DFT results

Crystal & Symmetry & Method & Remark & E_mix (ref. PtRh4 and CoRh4, both I4/m) [meV per atom] \\
\hline
CoPt2Rh12 & I4/m & HSE12s & doubtful: it includes the strain energy of another functional's geometry & -92.36 \\